DFT results

r2SCAN+rVV10 run on Bi3AsTe2 (131) surface (C2/c, No. 15) finished: γ_surf = 0.32 J/m2
r2SCAN meta-GGA run on Pr2Pt3 (Cmce), (011) surface finished: γ_surf = 1.25 J/m2
r2SCAN+rVV10 run on Rh3Cu2Sb (P-3m1), (11-20) surface finished: γ_surf = 2.05 J/m2
r2SCAN+rVV10 run on HgAlI4 (210) surface (P-1, No. 2) finished: γ_surf = 0.16 J/m2
r2SCAN meta-GGA run on RbV3O8 (001) surface (P21/m, No. 11) finished: γ_surf = 0.20 J/m2
r2SCAN+rVV10 run on CaZrNi2As2 (10-12) surface (P-3m1, No. 164), non-spin-polarized finished: γ_surf = 1.44 J/m2
r2SCAN meta-GGA run on La2Si3O9 (11-21) surface (P63/m, No. 176) finished: γ_surf = 1.01 J/m2
r2SCAN meta-GGA run on Tc3CoRu9 (10-2) surface (Pm, No. 6) finished: γ_surf = 2.73 J/m2